First-principles data

| formula | space group | case | functional | result |
|---|---|---|---|---|
| MnN2Se2 | P-3m1 | - | PBEsol+DMFT | maximum dynamically screened moment of a d shell in the paramagnetic state 3.319 μB; maximum short-time (τ = 0) d-shell moment 3.544 μB |
| CaBiSeS | R3m | - | r²SCAN | volume per atom 26.4 A^3/atom |
| lead manganese tungstate (Pb2MnWO6) | Fm-3m | - | WC | magnetic moment 0.47 μB/atom |
| CaMgCu4O6 | Pmm2 | - | MVS | density of states N(E) averaged over approximately E_F ± 0.4 eV 0.319 states/eV per atom |
| AsSbZn | P3m1 | -3% biaxial strain in the (0001) plane | r²SCAN | volume per atom 20.9 A^3/atom |
| ordered InAl0.5Ga0.5Se3 | R3m | +1.5% uniaxial strain along [11-20] | r2SCAN+D4 | electron band mass 0.16 m_e |
| Hg5MgSe6 | R3 | - | MACE-MPA-0 (machine-learned potential) | Hill-averaged shear modulus G_H 12.86 GPa; Young's modulus E in the Hill approximation 34.79 GPa; elastic stiffness c11 57.00 GPa; elastic stiffness c12 34.41 GPa; elastic stiffness c13 26.16 GPa; elastic stiffness c33 67.36 GPa |
| VPd5Te | P4/mmm | - | HSE06 | magnetic moment 0.00 μB/atom |
| Br2Cl4Cs2Te | I4/mmm | - | PBEsol | static ε_r 7.8 |
| AgAuGa4Pt2 | Pm | - | vdW-DF2 | calculated electronic band gap 0.00 eV |
| Li3AcBi2 | P-3m1 | - | SevenNet-l3i5 (machine-learned potential) | volume per atom 26.5 A^3/atom |
| Ni4Pb4Y3 | Immm | - | r²SCAN | volume per atom 20.7 A^3/atom |